DFT results

Within r2SCAN+rVV10, OH adsorbed on silicon (100)-(2×1) terminated with one H per dimer atom (intact molecule, surface coverage 0.85 nm^-2) (remark: a bond of the surface opens) is found to have a shortest O(adsorbate)-Si(surface) bond length of 1.67 angstrom and a maximum adsorption-induced O–H bond length change of -0.012 angstrom.
Within r2SCAN, a Zn atom (bonded to 5 O; 3.88 Å from the defect) at interstitial H (charge -1; as H on metal; nearest metals Ga at 1.5 Å, Zn at 2.5 Å, In at 2.6 Å, Zn at 2.9 Å and In at 3.3 Å) in amorphous InGaZnO4 (cooled at 270 K/ps) (remark: not checked against measurements; a learned potential made the glass; usually not the lowest form at this charge; without the cell's charged background, about 0.2 eV higher per unit of positive charge; with the core hole its sign may differ) is found to have an initial-state Zn 1s core-level binding energy shift relative to the Zn average in the defect-free film of -0.35 eV and an initial-state Zn 1s core-level binding energy shift relative to the same atom in the defect-free structure of -0.16 eV.
The etch step (*N)SiF3 + H2(g) → *NH + SiHF3(g) (H2 breaking the last Si-N back bond; once the site has reacted with 2 HF; the site also has a dative bond) on β-Si3N4(0001) with 6.0 × 10¹⁴ NH2/cm² and 6.0 × 10¹⁴ NH/cm² (A_cell = 1.50 nm²) was studied in r2SCAN+rVV10 (remark: the reference surface relaxed to a lower form), where its Si-H distance at the transition state (a bond that the reaction forms) equals 1.72 Å, its N-H distance at the transition state (a bond that the reaction forms) equals 1.41 Å, its scissile H–H bond length in the transition-state geometry equals 0.96 angstrom, its silicon–nitrogen separation in the transition state for the bond that breaks equals 2.03 angstrom and its lower-bound value of the transition structure's imaginary frequency equals 1076 1/cm.
Within CCSD(T)//ωB97X-D3(BJ), gaseous Al(OH2) (name: aquaaluminium) (remark: not checked against measurements; a structure keeps a stray imaginary mode; the neutral has a lower form) is found to have a vertical ionisation energy (VIE) of 5.11 eV, an adiabatic ionisation energy of 5.09 eV and an adiabatic electron affinity (AEA) for forming the rearranged anion of 2.84 eV.
Within LDA on r2SCAN geometries, glide on (110) with slip vector 1/2[1-11] in rhodium aluminide in Pm-3m, no. 221 (2% biaxial tensile strain in the plane) (remark: not checked against measurements; the energy rises all the way to the end) is found to have a γ_us (normal relaxation only) of 1461 mJ/m².
Within transition-state theory on optB88-vdW//r2SCAN+rVV10 (no better than guessing on published processes), the initial uptake of ZrCl4 after the inhibitor butanethiol (100 Pa; a full layer wherever it stays) on clean TiN(100) vs. amorphous Si3N4 (4.3 NH2/nm², 4.3 NH/nm²) (precursor partial pressure 10 Pa) (remark: r2SCAN+rVV10 missed its lab check on sticking probabilities; first steps on ideal surfaces, not a film's selectivity; one patch of a glass that a learned potential made; the limits are for a further step that takes 1 s or no time; the slab has a lower form; this approach missed its lab check on selectivity; uptake on Si3N4 may be too high; uptake on TiN(100) is rough) is found to have a lower-bound log₁₀ uptake-rate ratio, TiN(100)/Si3N4, at 150 °C of -36.5, a lower-bound log₁₀ uptake-rate ratio, TiN(100)/Si3N4, at 250 °C of -30.3, a lower-bound log₁₀ uptake-rate ratio, TiN(100)/Si3N4, at 350 °C of -26.0, an upper limit of log10 of the uptake rate on TiN(100) over that on Si3N4 at 150 °C of -34.3, an upper limit of log10 of the uptake rate on TiN(100) over that on Si3N4 at 250 °C of -28.5 and an upper limit of log10 of the uptake rate on TiN(100) over that on Si3N4 at 350 °C of -24.6.
Within PBEsol on rescaled r2SCAN geometries, a self-supporting film (orientation (100), thickness 1.1 nm) of cobalt monosilicide in P213, no. 198 (20 atomic layers thick, Co/Si termination on both sides, each cut 0.87 Å above the adjacent Co/Si layer, ordered H adsorption on the top side at a coverage of 5.2 atoms/nm²) (remark: functionals differ widely on its moments) is found to have a density of states at the Fermi energy per conductor atom of 0.688 states/(eV atom).
The reaction butanal → C4H7O* + H* (by C-H scission) on amorphous WO3 with 4.1 OH/nm² (model of the native oxide on W) (lateral cell area 1.46 nm², under 10 Pa of gas) was studied in transition-state theory on rev-vdW-DF2//r2SCAN+rVV10 (remark: this method missed its lab check on sticking probabilities; a higher saddle may lie on the way; an unconfirmed saddle; its electronic state is in doubt; one patch of a glass that a learned potential made; with estimated vibrations), where its log10(k/s⁻¹) from the adsorbed state at 250 °C equals -10.5.
Within transition-state theory on rev-vdW-DF2//r2SCAN+rVV10, MoO2Cl2 adsorbed on a full inhibitor layer of ethanol (bound by EtOH → C2H5O* + ½ H2; 4.7 per nm²) on clean Cu(111) surface (lateral cell area 1.48 nm², under 10 Pa of gas) (remark: not checked against measurements; the inhibitors move aside, over an unknown barrier; with estimated vibrations) is found to have a log10 θ_mol,eq (fractional, non-reactive) at 400 °C of -3.5.
Within ωB97M-V without VV10//ωB97X-D3(BJ), gaseous InCpMe (name: (cyclopentadienyl)(methyl)indium) is found to have a μ of 0.96 D.
Within PBEsol on r2SCAN+rVV10 geometries, Mg in place of Ti paired with a vacancy of O at the 180° domain wall on (100) in tetragonal PbTiO3 (with a and b clamped to SrTiO3, charge 0, defect at (0.5, 0.5, 0.5) and (0.5, 0.5, 0) of the non-polar parent's cell, one defect per 65 Å² of wall) (remark: not checked against measurements; the defect partly reverses its neighbours) is found to have an energy of attraction between the defect and the domain wall (negative if they repel) of 0.070 eV and a magnitude of the energy change of the defect from one domain to the other of 0.202 eV.
A surface O atom (bonded to 5 Al; 2.2 Å below the adsorbate-free surface's top heavy atom; one of 2 alike) beside reacted AlHMe2 (split into CH3Al (on O), H (on Al) and CH3 (on Al)) on pristine (0001) facet of α-phase Al2O3 (0.73 nm⁻² coverage) was studied in r2SCAN ΔSCF on r2SCAN+rVV10 geometries (remark: its lab check passed, but had no case like this; other products may be lower), where its O 1s core-electron binding energy (CEBE) from the adsorbate-free substrate's vacuum level on a scale anchored to one measured line equals 535.72 eV, its E_B(O 1s) − E_B(substrate O 1s) equals 0.38 eV, its initial-state O 1s chemical shift referenced to the substrate signal equals 0.42 eV and its O 1s final-state shift vs. the substrate line equals -0.04 eV.